At the r2SCAN molecular dynamics level, one impact of a neutral 6.8 eV Xe atom on bare Pt(111) (incident at 30° from the normal, on a line that passes 0.92 Å from Pt at the top and 1.86 Å from Pt at the top, slab at 0 K) (remark: one trajectory, not a mean) shows a greatest depth of the Xe (below the host's highest atom, negative above it) of -1.64 Å, a closest approach of the projectile to any Pt atom of 2.18 Å and a greatest recoil energy of any of the slab's Pt atoms of 1.79 eV.